O vacancy in TiN(001)/m-ZrO$_{2}$(010)/TiN(001), 2.0 Å from the electrode's outer plane at interface 1, at a site bonded to 1 Ti + 2 Zr, 9.2×10¹³ per cm² by PBEsol (remark: one site in one model; not checked against measurements) => scavenging energy to move this site's O into the electrode (negative if favourable) (on an inner site of the electrode's N in its middle plane, which is pushed towards the interface or into it) 7.19 eV